DFT results

Within OFR2, Ti5VC3N3 (space group Pm) is found to have a density of states within about 0.4 eV of the Fermi level of 0.386 states/eV per atom.